[DFT (LDA)] Cs2SrPbCl6 [#225]: formation energy = -2.06 eV/atom
[rev-vdW-DF2] A15 V3Pd [Pm-3n]: formation energy = -0.14 eV/atom
[N12] PbB2ZrS3O3 [#1] (remark: doubtful: it includes the strain energy of another functional's geometry): formation energy = -1.61 eV/atom
[DFT (LDA)] TaMoW6 [#65] (remark: doubtful: it includes the strain energy of another functional's geometry): formation energy = -0.03 eV/atom
[DFT-r2SCAN] Tl4AsBi3 [P-43m]: formation energy = 0.16 eV/atom
[optPBE-vdW] Ta2NbOs3Rh6 [#12]: formation energy = -0.41 eV/atom
[DFT (LDA)] Cu3Ni4Ge2 [P-3m1] (remark: doubtful: it includes the strain energy of another functional's geometry): formation energy = -0.19 eV/atom
[MACE-MPA-0 (machine-learned potential)] Co2Pt8ZnCd [#139]: formation energy = -0.17 eV/atom
[DFT-PBEsol] Ni2PtAu9 [#12]: formation energy = 0.06 eV/atom
[DFT-r2SCAN] Sc4Ga7Si [Cm]: formation energy = -0.45 eV/atom
[PET-OMat-S (machine-learned potential)] CaCu2As2 [P-3m1]: formation energy = -0.42 eV/atom
[PBEsol+D3] MgHg5Se4Te2 [#156]: formation energy = -0.31 eV/atom
[TM] ZrTaSi [#139]: formation energy = -0.81 eV/atom
[r2SCAN+D4] Zn6S4SeTe [#156]: formation energy = -0.88 eV/atom
[DFT-r2SCAN] Cu2Ga2Te3S [#5]: formation energy = -0.41 eV/atom
[rVV10] Ga2Al3O8 [C2/m] (remark: doubtful: it includes the strain energy of another functional's geometry): formation energy = -2.55 eV/atom